compound & symmetry & system & theory & remark & result \\
\hline
chalcopyrite MgP$_{2}$Si & - & biaxially strained by +3% in the (001) plane & PBE+D3 & - & reciprocal of the direction-averaged inverse hole effective mass 0.323 mₑ \\
AlAs$_{6}$In$_{5}$ & No. 8 & uniaxial [100] strain of -1.5% & DFT-PBE & - & E$_{strain}$ 1.545 meV/atom; applied uniaxial stress (σ > 0 for tension) -1.153 GPa \\
PbSc$_{4}$Te$_{7}$ & No. 164 & - & DFT (r2SCAN) & doubtful: it includes the strain energy of another functional's geometry & heat of formation -1.2 eV/atom \\
CoRh & No. 164 & - & PET-OMat-S (machine-learned potential) & - & elastic stiffness constant C$_{44}$ 97.42 GPa; polycrystalline Poisson's ratio ν (Hill average) 0.272; longitudinal wave velocity of the polycrystalline aggregate 5.907 km s⁻¹; polycrystalline transverse sound velocity 3.306 km s⁻¹; Debye characteristic temperature from elastic data 469.6 K \\
BaCaTiSnO$_6$ & No. 82 & - & rigid-ion Morse (force field) & without LO-TO splitting & maximum zone-center phonon frequency (no LO-TO splitting) 847 cm⁻¹ \\
Al$_{3}$InO$_{8}$Zn$_{2}$ & No. 8 & ε$_{biax}$ = -4.5% in the (100) plane, all other strains zero & DFT-PBE & - & E$_{strain}$ 64.64 meV/atom; average in-plane stress (tensile positive) -23.23 GPa \\
Sn3S4Se2 & P-3m1 & - & DFT-PBE & doubtful: it includes the strain energy of another functional's geometry & heat of formation -0.3 eV/atom \\
La$_{3}$N$_{3}$O$_{4}$Ti$_{2}$ & No. 119 & biaxially strained by -4.5% in the (001) plane & DFT-PBEsol & - & reciprocal of the direction-averaged inverse hole effective mass 0.757 mₑ; E$_{strain}$ 57.01 meV/atom; average in-plane stress (tensile positive) -15.85 GPa \\
ordered AlP$_{0.75}$As$_{0.25}$ & No. 8 & - & GFN1-xTB (tight binding) & - & G$_{VRH}$ 35.76 GPa; Young's modulus E in the Hill approximation 91.61 GPa \\
FeInSe$_{2}$ & No. 140 & - & DFT (LDA) & doubtful & average volume per atom 20 A^3/atom \\
Zn5SSe3Te & Imm2 & - & DFT-PBE & doubtful & reciprocal of the direction-averaged inverse hole effective mass 0.247 mₑ \\
ordered Ga$_{0.5}$Al$_{0.5}$P & No. 160 & biaxially strained by -0.75% in the (11$\bar{2}$0) plane & DFT-PBEsol & - & average volume per atom 20 A^3/atom \\
CdSn2SSe2 & P3m1 & - & r2SCAN+rVV10 & doubtful: so small a gap may close between the k-points & computed E$_{gap}$ 0.1 eV \\
SnReS$_{2}$Se$_{2}$ & No. 156 & - & MACE-MPA-0 (machine-learned potential) & doubtful: it includes the strain energy of another functional's geometry & heat of formation -0.1 eV/atom \\
AlGa$_{3}$In$_{2}$P$_{6}$ & No. 8 & - & DFT (LDA) & - & average volume per atom 20 A^3/atom \\
MoS$_{2}$Se$_{2}$W & - & two-dimensional structure, +3.2% uniaxial strain along the shortest lattice vector, other dimensions fixed & Stillinger-Weber (force field) & - & E$_{strain}$ 10.57 meV/atom; uniaxial stress (tension positive) 3.453 N/m \\
ordered In$_{0.5}$Ga$_{0.5}$Sb & No. 166 & - & DFT (r2SCAN) & - & average volume per atom 26 A^3/atom \\
Pt4Pd2GeSi2 & Immm & +1.5% uniaxial strain along [010] & DFT-PBE & - & average volume per atom 16 A^3/atom \\
La4AgVO8 & Cmmm & - & PBE+U & - & average volume per atom 15 A^3/atom \\
Ge$_{4}$Si$_{3}$ & No. 160 & ε$_{biax}$ = -3.6% in the (0001) plane, all other strains zero & PET-MAD-S 1.6 (machine-learned potential) & - & E$_{strain}$ 36.83 meV/atom; average in-plane stress (tensile positive) -8.265 GPa \\
Na$_{2}$NbO$_{6}$Ta & No. 15 & - & MACE-MPA-0 (machine-learned potential) & - & lowest zone-center optical phonon frequency (negative if imaginary) 24.19 cm⁻¹ \\
SnSi2Ge3 & P3m1 & - & GFN1-xTB (tight binding) & - & average volume per atom 25 A^3/atom \\
BN & - & two-dimensional structure & PBE0@PBE & - & computed minimum direct band gap 6.848 eV \\
PtSe$_{4}$Zr & No. 10 & - & r2SCAN+rVV10 & - & computed E$_{gap}$ 0.3 eV \\